Calculated properties

PBEsol run on LaNiSi2 (Cmcm), r2SCAN structure, axes c < a < b finished: average Fermi velocity = 5.44 ×10⁵ m/s
PBEsol run on YAg (Pm-3m), r2SCAN structure finished: average Fermi velocity = 6.07 ×10⁵ m/s